Simulation summary

Calculations on bcc Mo symmetric tilt Σ9 (221)/[11̄0] GB with La solute (most stable site, one solute atom per 0.89 nm²) with r2SCAN yield a nearest Mo neighbour distance from the La solute of 2.91 Å, a Bader charge of the lanthanum solute of 0.97 e and a Voronoi volume of the La solute of 21.2 Å^3.